Q: What does PBEsol give for Pb5Ge4Sn [Imm2]?
A: The DOS within ~0.2 eV of E$_{F}$ is 0.201 states/eV per atom.